DFT results

compound & space group & case & functional & remark & local spin population from Voronoi analysis [electrons] \\
\hline
diamond cubic Si & Fd-3m & As on Si's site next to interstitial F, charge +1, spin 1/2, about Cs symmetry, nucleus: Si with 4 Si at 2.32 to 2.35 Å, 2.32 Å from the atom with the most spin, mean of 2 alike & r2SCAN on HSE06 geometries & this charge is never the stable one; probably depends on the cell's size & 0.038 \\